{"compound": "amorphous InGaZnO4 of low density (4.75 g/cm³)", "system": "O atom (bonded to 1 In and 2 Zn at 1.86 to 2.00 Å), defect-free, quenched sample 1", "method": "HSE06 on r²SCAN geometries", "remark": "such values missed their lab check; a learned potential made the glass", "quadrupole coupling C_Q of ¹⁷O [MHz]": 4.92}
{"compound": "HfO2", "space_group": "Pca2_1", "system": "P interstitial migration, path: the lowest for long-range travel along one line, charge -1", "method": "r2SCAN meta-GGA", "remark": "a rival form or path lies close; not checked against measurements", "lowest principal value of the saddle's elastic dipole less the ground state's orientation average (positive if it expands the crystal) [eV]": -19.9, "middle principal value of the saddle's elastic dipole less the ground state's orientation average (positive if it expands the crystal) [eV]": -3.1, "highest principal value of the saddle's elastic dipole less the ground state's orientation average (positive if it expands the crystal) [eV]": 13.2}
{"compound": "N_Al in NiAl(110) (Al/Ni-terminated, site depth 2.1 Å)", "system": "N relaxes off the site", "method": "RPBE on rescaled rev-vdW-DF2 geometries", "remark": "the same calculation in rev-vdW-DF2 missed its lab check on pure metals; metastable, as the impurity lies lower away from the site", "substitution energy (N taken from gaseous NH3 minus 3/2 H2, Al returned to solid Al) [eV]": 4.10, "segregation energy (from the like site 4.2 Å deep, negative if this site is favored) [eV]": -0.48}
{"compound": "MeNH2 adsorbed on α-cristobalite SiO2(101) with 2.4 OSiMe3 and 2.4 OH per nm²", "system": "coverage 0.61 per nm², intact", "method": "HSE06-D3//r²SCAN+rVV10", "remark": "not checked against measurements; distant slab atoms move, so it may depend on the cell's size; one of several forms of this termination", "adsorption energy (negative if bound) [eV]": -0.82}